Computed values

ordered Si<sub>0.5</sub>Ge<sub>0.25</sub>Sn<sub>0.25</sub> (Pm) ((010) plane strained biaxially by +3%) was studied in r²SCAN, where its lowest optical phonon at the zone centre (negative if imaginary) equals 53.37 cm⁻¹.

TiSiO<sub>4</sub> (P-3m1) was studied in MACE-MPA-0 (machine-learned potential), where its lowest optical phonon at the zone centre (negative if imaginary) equals -189.1 cm⁻¹.

Within MACE-MPA-0+D3(BJ) (machine-learned potential), Mg<sub>4</sub>HfTiSe<sub>8</sub> (P222<sub>1</sub>) is found to have a lowest optical phonon at the zone centre (negative if imaginary) of 36.90 cm⁻¹.

ordered AlP<sub>0.8</sub>As<sub>0.2</sub> (I-4) (ε<sub>biax</sub> = -3% in the (001) plane, all other strains zero) was studied in GGA-PBEsol, where its lowest optical phonon at the zone centre (negative if imaginary) equals 127.3 cm⁻¹, its mean electronic relative permittivity equals 8.499 and its long-wavelength refractive index (mean over directions) equals 2.915.

rock-salt SrS (uniaxially strained by +2% along [001]) was studied in PBEsol+D3(BJ), where its lowest optical phonon at the zone centre (negative if imaginary) equals 169.1 cm⁻¹.

Within MACE-MPA-0 (machine-learned potential), rock-salt SnP (Fm-3m) (-4.5% uniaxial strain along [001], other dimensions held) is found to have a lowest optical phonon at the zone centre (negative if imaginary) of 99.68 cm⁻¹.

YSiGeNbS8 (I-4m2) was studied in LDA, where its lowest optical phonon at the zone centre (negative if imaginary) equals -75.36 cm⁻¹.

Cr<sub>2</sub>Tl (I4/mmm) (uniaxially strained by +1.5% along [001]) was studied in SevenNet-0 (machine-learned potential), where its lowest optical phonon at the zone centre (negative if imaginary) equals 82.42 cm⁻¹.